Simulation summary

[r2SCAN+rVV10] orthorhombic InSb3S6 (Cmc21, orthorhombic): density = 4.28 g/cc, energy above the convex hull of competing phases = 107 meV per atom, E_coh = 3.28 eV atom⁻¹
[r²SCAN] trigonal TlSi24As8 (P-3m1, trigonal): ΔE_f = -0.02 eV atom⁻¹
[r²SCAN] cubic Ti3Ir2SnO(110) (Fd-3m, cubic): specific surface energy = 1.74 J m-2
[r2SCANh] BiRhHf16Ti6O48 (Cmmm): calculated electronic band gap = 1.92 eV
[r²SCAN] Cu2NiSi (P21/m), (010) surface, no spin: WF = 4.98 eV
[r²SCAN] monoclinic Pd4Sb (C2/m, monoclinic): energy above the convex hull of competing phases = 37 meV per atom, density of states at the Fermi level = 0.38 per eV per atom
[r²SCAN] SnCl2F2 (I41/a): ΔE_f = -1.90 eV atom⁻¹
[r²SCAN] cubic Mg2Hf3O8 (P4332, cubic): atomic volume = 12.8 Å³/atom
[r²SCAN] triclinic Sr2CoMnSi2O10 (P-1, triclinic), element: O: O vacancy formation energy E_vac at the surface = 0.33 eV
[r2SCAN+rVV10] Ag3Sn2Si3P6 (I-43m): density = 4.96 g/cc, energy above the convex hull of competing phases = -57 meV per atom, E_coh = 3.90 eV atom⁻¹
[HSE] Cd2Zn4(NH2)3F9 (P21): atomic volume = 12.7 Å³/atom
[HSE] tetragonal Pb15CrS32 (I4, tetragonal) (remark: the magnetic order is undecided): max. atomic moment = 3.39 μ_B, magnetic polarization J = 0.04 T